First-principles data

## InPd2Mg3 (110) surface (space group P4/mmm), 4.4 Å thick layer
HSE06 results
near-Fermi-level density of states (DOS, window half-width ≈ 0.2 eV): 0.538 states/eV per atom

## In3Se4 (space group R-3m), Ti substituting for In (3-fold site), 1 in 12
HSE06 results
near-Fermi-level density of states (DOS, window half-width ≈ 0.4 eV): 0.216 states/eV per atom